DFT results

## C_Si defect near the polar-face SiO₂/4H-SiC interface, SiC side of interface 2 between C-face 4H-SiC(0001̄) and SiO₂, depth 1.4 Å, site with bonds to 4 C
HSE results
remark: one site in one model; one charge is only metastable; includes a wider rearrangement of the stack; this method missed its lab check; includes rebonding
fixed-geometry -2 → -1 level above the valence-band edge of 4H-SiC: 1.15 eV
energy gained by relaxing the defect in charge state -1 from the geometry of charge state -2: 2.17 eV
ΔQ = (Σ mi ΔR_i²)^½ between charge states -1 and -2: 10.5 amu^½ Å